{"formula": "chromium selenide bromide", "sg": "P3m1, trigonal", "case": "two-dimensional (2D) nanosheet, 1 layer thick", "xc": "rVV10", "remark": "doubtful", "electron affinity χ [eV]": 4.17}
{"formula": "Sc₃AsTe", "sg": "P2₁/m, monoclinic", "case": "(010) surface plane, slab thickness = 3.9 Å", "xc": "PBEsol", "γ_surf [J m⁻²]": 1.10}
{"formula": "Mg2VO4", "sg": "Fd-3m", "case": "Cu substituting for Mg, 1 in 8", "xc": "vdW-DF-C09", "density of states N(E) averaged over approximately E_F ± 0.4 eV [states/eV per atom]": 0.341, "spin polarization near the Fermi level [%]": 97.10, "net spin magnetisation per cell [μB]": 3, "highest spin moment of any atom [μB]": 0.858}
{"formula": "InAl3P3As", "sg": "C2", "case": "neutral In vacancy, 48-atom cell, from the pure elements", "xc": "vdW-DF-cx", "remark": "doubtful: it includes the strain energy of another functional's geometry", "formation energy [eV]": 2.57}